Computed values

Calculations on interstitial Cr in h-BN (P63/mmc) with HSE06 (remark: a lower state may be missing; less sure for a partly filled d or f shell; the host's gap may be too narrow; this method missed its lab check) yield an ε(+/2+) − E_v of 1.49 eV, an E_c − ε(+/2+) of 4.03 eV, an ε(0/+) − E_v of 3.87 eV, an E_c − ε(0/+) of 1.64 eV, an ε(-/0) − E_v of 5.39 eV and an E_c − ε(-/0) of 0.12 eV.

With r2SCAN+rVV10+SOC, we obtain for Ir substitutional at the Mo site of freestanding single-layer 2H-MoTe2 (remark: such values missed their lab check) an ε(+/2+) − E_v of -0.43 eV, an E_c − ε(+/2+) of 1.47 eV, a charge-state transition energy E(+2/+1) on the absolute vacuum scale of -5.38 eV, an ε(0/+) − E_v of 0.18 eV, an E_c − ε(0/+) of 0.86 eV and a charge-state transition energy E(+1/0) on the absolute vacuum scale of -4.77 eV.

With DD-RSH-CAM, we obtain for interstitial Ti in ZrO2 (Pca21) (remark: a lower state may be missing; less sure for a partly filled d or f shell; this method missed its lab check) an ε(3+/4+) − E_v of 3.36 eV, an E_c − ε(3+/4+) of 3.11 eV, an ε(2+/3+) − E_v of 4.30 eV and an E_c − ε(2+/3+) of 2.17 eV.

With HSE06, we obtain for S_i within the layer of freestanding monolayer MoS2 (2H phase) under a biaxial tensile strain of 4% (remark: the same atoms are lower as another defect; such values missed their lab check) an ε(0/+) − E_v of 0.25 eV, an E_c − ε(0/+) of 1.03 eV, a charge-state transition energy E(+1/0) on the absolute vacuum scale of -5.90 eV, an ε(-/0) − E_v of 1.42 eV, an E_c − ε(-/0) of -0.14 eV and a charge-state transition energy E(0/-1) on the absolute vacuum scale of -4.73 eV.

Calculations on Mo_i in a-SiCN:H ([H] = 39 at.%) (mean over the most stable site of each cell) with r2SCAN+rVV10 on r2SCAN geometries (remark: not checked against measurements; the glass is a bond-switching model; inside a band) yield an ε(2+/3+) − E_v of -0.48 eV.

With r2SCAN with HSE06 band edges, we obtain for fluorine at an interstitial site (F(i)) in cubic GaP (remark: a lower state may be missing) an ε(-/+) − E_v of 0.50 eV and an E_c − ε(-/+) of 1.76 eV.

With r2SCAN with HSE06 band edges, we obtain for a substitutional hydrogen atom (HC) in diamond (C) (remark: the host's gap may be too narrow; this method missed its lab check) an ε(0/+) − E_v of 0.69 eV, an E_c − ε(0/+) of 4.61 eV, an ε(-/0) − E_v of 2.52 eV and an E_c − ε(-/0) of 2.77 eV.

Calculations on silicon-site palladium (PdSi) in zinc blende SiGe (atomically ordered alloy, net magnetization 1 μB/cell (q = -1), 0 μB/cell (q = -2)) with r²SCAN (remark: the spin is unsure; one charge would lose its carrier to a band; this method missed its lab check) yield an ε(2-/-) − E_v of 0.87 eV and an E_c − ε(2-/-) of -0.10 eV.

Calculations on As on S's site in free-standing monolayer 1T-SnS2 with rev-vdW-DF2 (remark: one charge is never the lowest in HSE06 (negative U); such values missed their lab check) yield an ε(-/0) − E_v of 0.82 eV, an E_c − ε(-/0) of 0.67 eV and a charge-state transition energy E(0/-1) on the absolute vacuum scale of -6.13 eV.

With r2SCAN with HSE06 band edges + a polaron self-interaction correction, we obtain for germanium-site aluminum (AlGe) in α-quartz GeO2 (remark: the host's gap may be too narrow; the carriers probably lie mostly on the host's atoms; this method missed its lab check) an ε(-/0) − E_v of 2.25 eV and an E_c − ε(-/0) of 3.23 eV.

Calculations on Ti on Nb's site in ferroelectric LiNbO3 (R3c) with DD-RSH-CAM (remark: less sure for a partly filled d or f shell; this method missed its lab check) yield an ε(2+/3+) − E_v of 1.83 eV and an E_c − ε(2+/3+) of 4.47 eV.

Calculations on aluminum-site boron (BAl) in w-AlN (N↑ − N↓ equivalent to 1 μB at q = +1 and 0 μB at q = 0) with HISS (remark: this method missed its lab check) yield an ε(0/+) − E_v of 1.15 eV and an E_c − ε(0/+) of 5.47 eV.

Calculations on Cl on Se's site beside Cl on Se's site in the same plane in free-standing monolayer 2H-WSe2 with HSE06 (remark: such values missed their lab check) yield an ε(+/2+) − E_v of 0.35 eV, an E_c − ε(+/2+) of 1.73 eV, a charge-state transition energy E(+2/+1) on the absolute vacuum scale of -5.12 eV, an ε(0/+) − E_v of 1.15 eV, an E_c − ε(0/+) of 0.92 eV and a charge-state transition energy E(+1/0) on the absolute vacuum scale of -4.32 eV.

Calculations on Al adatom on a freestanding 1T-phase HfS2 monolayer with dielectric-dependent range-separated hybrid r2SCAN (remark: a shallow level, mostly set by the cell's size; depends on the cell's size; such values missed their lab check) yield an ε(0/+) − E_v of 2.36 eV, an E_c − ε(0/+) of 0.70 eV and a charge-state transition energy E(+1/0) on the absolute vacuum scale of -5.14 eV.

With HSE06, we obtain for a silicon–oxygen defect pair (Si(La)–O(i)) in hexagonal La2O3 (P-3m1) (lowest-energy configuration for each charge state) (remark: the pair may not be bound; not checked against measurements) an ε(-/+) − E_v of 1.65 eV, a pressure coefficient of the (+1/-1) charge transition level with respect to the valence band edge of -7 meV/GPa and a rate of change with pressure of E_C − E_T for the (+1/-1) level of 12 meV/GPa.

Calculations on a tin–vacancy defect pair (SnGa–VGa) in wurtzite GaN (P63mc) (N↑ − N↓ equivalent to 3 μB at q = +1 and 2 μB at q = 0) with HISS (remark: the spin is unsure; this method missed its lab check) yield an ε(0/+) − E_v of 1.34 eV and an E_c − ε(0/+) of 2.72 eV.